Computed values

r²SCAN+rVV10 gives triclinic LiCuPa2Se6 [P1] a calculated least direct gap of 1.36 eV and a calculated band gap with spin-orbit coupling of 1.06 eV. HSE06 hybrid DFT gives bronze-phase TiO2 a calculated band gap of 4.38 eV. In experiments on it, the band gap is 3.0 eV (TiO2 (B), n-type).